Computed values

Calculations on S$_{Se}$ (site 8 of 8) in ordered In$_{0.625}$Ga$_{0.375}$Se in Pm, No. 6 (1 of 16 replaced) with HSE06+D3(BJ) yield a computed largest energy gap near the Fermi level of 1.255 eV and a computed ε(lowest unoccupied) − ε(highest occupied) of 1.255 eV. With DFT-r2SCAN, we obtain for Nd substituting for La in rhombohedral LaGaO3 in R-3c (25% Nd) a total spin magnetic moment of the cell of 3 μ_B and a maximum local spin moment of 2.914 μ_B. Calculations on the ordered ZnS$_{0.4}$Te$_{0.6}$ (100) surface in I-4m2, No. 119 (d$_{slab}$ = 6.2 Å) with DFT-PBEsol yield an ionization energy of 5.1 eV. With DFT-r2SCAN, we obtain for KCrTe$_{2}$ in R-3m, No. 166 a mass density of 4.846 g/cm3, a nearest-neighbor distance averaged over all atoms of 2.970 Å and an average nearest-neighbor distance around K (CN = 12) of 3.819 Å. With DFT-HSE06, we obtain for Na$_{2}$MnSiO$_{4}$ (sodium manganese silicate) in Pc, No. 7 a computed largest energy gap near the Fermi level of 3.555 eV, a computed ε(lowest unoccupied) − ε(highest occupied) of 3.555 eV and a maximum local spin moment of 4.517 μ_B. Calculations on neutral V$_{Hf}$ (next to 6 S) in a sheet of Hf$_{2}$SnS$_{5}$Se (27-atom supercell, elemental reference states) with PET-MAD-S 1.6 (machine-learned potential) yield an E$_{f}$ of 7.8 eV. Calculations on the (001) surface of Ba2GeO4 in I4/mmm (6.5 Å film) with HSE06+BSE yield an E$_{B}$ of the lowest-lying direct exciton of 1.073 eV and an E$_{X}$ (lowest bright state) of 2.149 eV. With DFT (LDA), we obtain for NbIr$_{2}$Cu in I4/mmm, No. 139 a density of states within about 0.4 eV of the Fermi energy of 0.608 states/eV per atom. Calculations on the Ti$_{2}$GeO$_{6}$ (001) surface in P4$_{2}$/mnm, No. 136 (d$_{slab}$ = 13.2 Å) with DFT-r2SCAN yield a surface energy γ of 2.1 J/m². With DFT-HSE06, we obtain for neutral Li$_{Ti}$ in 3R-lithium titanium disulfide (52-atom supercell, elemental reference states) (remark: doubtful: it includes the strain energy of another functional's geometry) an E$_{f}$ of 0.2 eV. Calculations on the Ru$_{3}$Ir$_{2}$NiAl$_{2}$ (110) surface in P4/mmm, No. 123 (d$_{slab}$ = 3.9 Å) with r2SCAN+rVV10 yield a density of states within about 0.2 eV of the Fermi energy of 1.539 states/eV per atom. Calculations on CaCoSb$_{2}$ in P4/nmm, No. 129 with DFT-PBEsol yield a magnetization M of 0.1 μ_B/atom. With DFT-r2SCAN, we obtain for the Hf$_{2}$Mn$_{3}$Ge (10-10) surface in P6$_{3}$/mmc, No. 194 (d$_{slab}$ = 8.5 Å) (remark: doubtful) a surface energy γ of 2.0 J/m². With DFT-PBEsol, we obtain for neutral V$_{Pd}$ (next to 8 Pd and 4 Ti) in TiMnPd$_{6}$ in P4/mmm, No. 123 (32-atom supercell, elemental reference states) an E$_{f}$ of 2.0 eV. With EAM (force field), we obtain for TiCu$_{5}$Au$_{4}$ in C2/m, No. 12 a speed of sound (shear waves, polycrystal) of 1.463 km/s and a Debye characteristic temperature from elastic data of 201.8 K. With DFT-r2SCAN, we obtain for LiMnIrO$_{6}$ in P312, No. 149 (remark: doubtful) a cell volume per atom of 11 Å³ per atom. Calculations on the Ru$_{2}$Rh (10-10) surface in P-3m1, No. 164 (d$_{slab}$ = 9.3 Å) with DFT-HSE06 yield a computed energy band gap of 0.0 eV. Calculations on P substituting for Se (site 3 of 4) in Pt5Se8Te2 in P-3m1 (1 in 24) with r2SCAN+D3(BJ)-ATM yield a density of states within about 0.4 eV of the Fermi energy of 0.251 states/eV per atom. With DFT-PBEsol, we obtain for neutral V$_{In}$ (site 1 of 2) in YIn$_{3}$Te$_{4}$ in R-3m, No. 166 (32-atom supercell, elemental reference states) an E$_{f}$ of 0.8 eV. With DFT-PBEsol, we obtain for ordered SrAs$_{1.5}$P$_{1.5}$ in Cm, No. 8 a density of states within about 0.4 eV of the Fermi energy of 0.116 states/eV per atom and an enthalpy of mixing ΔH$_{mix}$ from the C2/m end members SrP$_{3}$ and SrAs$_{3}$ of 34.40 meV atom⁻¹. Calculations on Hf2S3Se in P21/m with rVV10 (remark: doubtful) yield an electron band mass of 0.56 m_0. With rev-vdW-DF2, we obtain for In substituting for Ir in Ca5Ir3O12 in P-62m (1 in 6) a density of states within about 0.4 eV of the Fermi energy of 0.585 states/eV per atom. With DFT-HSE06, we obtain for the Ti$_{3}$TaIn$_{2}$C$_{2}$ (11-20) surface in P3m1, No. 156 (d$_{slab}$ = 6.2 Å) a density of states within about 0.2 eV of the Fermi energy of 0.426 states/eV per atom. With WC, we obtain for the LaRhGeO (100) surface in P4/nmm, No. 129 (d$_{slab}$ = 8.2 Å) (remark: doubtful) a work function φ of 3.5 eV. With DFT-HSE06, we obtain for neutral Si$_{W}$ in NbWSiC$_{3}$ in P3m1, No. 156 (24-atom supercell, elemental reference states) (remark: doubtful: it includes the strain energy of another functional's geometry) an E$_{f}$ of -1.0 eV. Calculations on Bi$_{Cd}$ (site 1 of 2) in CdHgSSe in Pm, No. 6 (1 of 8 replaced) with DFT-HSE06 yield a computed largest energy gap near the Fermi level of 0.874 eV and a computed ε(lowest unoccupied) − ε(highest occupied) of 0.000 eV. Calculations on a neutral O interstitial in Sn3Se4 in R-3m (28-atom cell) with DFT-r2SCAN yield a density of states within about 0.4 eV of the Fermi energy of 0.340 states/eV per atom. With r2SCAN+D4, we obtain for Bi$_{Se}$ (site 2 of 2) in ordered CdSe$_{0.75}$Te$_{0.25}$ in P-4m2, No. 115 (1 of 12 replaced) (remark: doubtful) a total spin magnetic moment of the cell of 0.333 μ_B and a maximum local spin moment of 0.114 μ_B. With DFT-r2SCAN, we obtain for CaRu6P4 in P-6m2 a unit-cell parameter a of 6.949 Å and a cell parameter along the c axis of 3.661 Å. With PET-OMAD-S (machine-learned potential), we obtain for Cd substituting for Al in AuAl in Cmcm (1 in 12) an energy of substitution of 0.6 eV. With DFT-PBEsol, we obtain for the Ta$_{5}$RhPt$_{4}$ (101) surface in P4/mmm, No. 123 (d$_{slab}$ = 5.5 Å) a work function φ of 4.7 eV. With HISS, we obtain for the TaAu$_{5}$ (100) surface in C2/m, No. 12 (d$_{slab}$ = 6.0 Å) a density of states within about 0.2 eV of the Fermi energy of 0.311 states/eV per atom.